- RbH2SI [Pmma]: DSH calculated band gap 6.7 eV
- Cd3Ga3Sb3SeS2 [Cm]: PBEsol (remark: doubtful: it relaxed to a cell whose proportions differ from the given one's by over 8%) bulk modulus 54 GPa